DFT results

PBE+D3(BJ) gives a neutral Se vacancy in LiSbSe2 (R-3m) (28-atom cell, from the pure elements) (remark: doubtful: it includes the strain energy of another functional's geometry) a defect formation energy of 2.00 eV.

SevenNet-0 (machine-learned potential) gives a neutral O monovacancy (V_O) (next to 1 Mg and 3 Zn) in ordered Mg0.5Zn0.5O (Cm) (in-plane strain: -2% biaxial, plane: (10-10), cell size: 32 atoms, μi = μi(pure element)) a defect formation energy of 4.85 eV.

SevenNet-l3i5+D3(BJ) (machine-learned potential) predicts that the neutral vacancy (V_Se) in elemental selenium (Se) (P3121) (in-plane strain: -1% biaxial, plane: (0001), cell size: 27 atoms, μi = μi(pure element)) has a defect formation energy of 0.90 eV.

RPBE predicts that a neutral Ta-on-Y antisite defect (Ta_Y) in yttrium orthotantalate (YTaO4) (P21) (24-atom supercell, elemental reference states) (remark: doubtful: it includes the strain energy of another functional's geometry) has a defect formation energy of 4.52 eV.

rev-vdW-DF2 predicts that a neutral Zr monovacancy (V_Zr) in ZrPtSSe3 (P3m1) (24-atom supercell, elemental reference states) has a defect formation energy of 6.64 eV.

MACE-MPA-0 (machine-learned potential) gives a neutral Ag monovacancy (V_Ag) in Fe3Ag (Pm-3m) (32-atom host supercell, Fe-rich regime) a defect formation energy of 2.51 eV.

PET-OMat-S (machine-learned potential) gives a neutral P monovacancy (V_P) (site 6 of 7) in GaAl6P7 (Cm) (42-atom supercell, elemental reference states) a defect formation energy of 3.65 eV.

rev-vdW-DF2 predicts that a neutral Si vacancy in SiGeO4 (P-4m2) (24-atom cell, from the pure elements) has a defect formation energy of 13.84 eV.